Computed values

| compound | space group | case | functional | result |
|---|---|---|---|---|
| Zr2TiNi | P4mm | - | MACE-MPA-0 (machine-learned potential) | lowest zone-center optical phonon frequency (negative if imaginary) 92.63 1/cm |
| MgSc2N | P63/mmc | - | PET-OMat-S (machine-learned potential) | lowest zone-center optical phonon frequency (negative if imaginary) 38.04 1/cm |
| Mg2GaBiO6 | R3 | -4.5% biaxial strain in the (10-10) plane | r²SCAN | lowest zone-center optical phonon frequency (negative if imaginary) 182.2 1/cm; direction-averaged optical dielectric constant 4.468; n<sub>avg</sub> (long-wavelength limit, mean over directions) 2.114 |
| tetragonal Ag<sub>2</sub>AuIn | P4/mmm, tetragonal | - | r²SCAN | lowest zone-center optical phonon frequency (negative if imaginary) 60.60 1/cm |